Simulation summary

compound  symmetry  theory  bulk modulus [GPa]
ScHf6TaGe16  #1  r2SCAN meta-GGA  119